{"formula": "full-Heusler Co2CrGe (110) surface", "case": "film thickness 4.0 Å", "xc": "DFT (PBEsol)", "avg. NN distance r_NN [Å]": 2.350, "extent of the slab's atomic coordinates along the surface normal [Å]": 2.244, "smallest interatomic separation [Å]": 2.318}